We ran TASK on a Ge vacancy near the SiO$_{2}$/Si$_{0.75}$Ge$_{0.25}$(110) interface (Si$_{0.75}$Ge$_{0.25}$ strained to Si) (4.8 Å into Si$_{0.75}$Ge$_{0.25}$ from interface no. 1, site having 1 Ge and 3 Si atoms as bonding partners) (remark: one site in one model; shallow levels aren't counted; a nearby site is lower; a lower state of another sort isn't counted; the carrier is trapped on other atoms nearby) and found that its stable charge with the Fermi level at the VBM of Si0.75Ge0.25 is 0.00 e and its stable charge with the Fermi level at the CBM of Si0.75Ge0.25 is -2 e.